formula & symmetry & functional & r2SCAN gap without the coupling [eV] \\
\hline
monoclinic CdCsAsO$_4$ & P2$_1$/m & r2SCAN & 3.31 \\